DFT results

Within r²SCAN, the (11-20) surface of Sn5STe4 in R-3m (8.8 Å film) is found to have an electron affinity χ of 3.87 eV. The (110) face of ordered PdIn0.75Al0.25 in P4/mmm (t_film = 6.6 Å) was studied in HSE12, where its work function Φ equals 4.58 eV. Within r²SCAN, the (010) surface of PdZn5 in Amm2 (4.2 Å film) is found to have an average nearest-neighbour interatomic distance of 2.564 Å, a vertical distance between the film's topmost and bottommost nuclei of 2.816 Å and a min. internuclear distance of 2.538 Å. Va_Pd^{0} in AgPd4Sr in F-43m (relative to the pure elements, supercell of 24 atoms) was studied in HSE06 (remark: doubtful: it includes the strain energy of another functional's geometry), where its E_form equals 1.30 eV. The (100) face of AsCuIn2Se2 in I-4m2 (t_film = 4.2 Å) was studied in HSE06, where its E_vac − E_VBM equals 5.41 eV. Within HSE06, AlAs2GaInSb in P1 is found to have a volume per atom of 26.6 Å³ per atom. Within r²SCAN, CaO8P2Sn in C2/m is found to have a median photon energy hν for optical transitions of 12.32 eV. Ag8GaIn2 in C2/m was studied in MACE-MPA-0 (machine-learned potential), where its K_0 equals 72 GPa. Within HSE06, the (11-20) surface of LiBa2AgP2 in P-6m2 (11.1 Å film) is found to have a calculated smallest direct gap of 1.153 eV. The (001) face of AsCa2H in P4/nmm (t_film = 8.1 Å) was studied in r²SCAN+rVV10, where its electron affinity χ equals 1.42 eV. Within r²SCAN+rVV10, Sc5PdNi4 in P4/mmm (remark: doubtful: it includes the strain energy of another functional's geometry) is found to have a heat of formation of -0.56 eV atom⁻¹. Within LDA, F6MoZn in C2/m is found to have a largest on-site spin moment of 1.626 μB.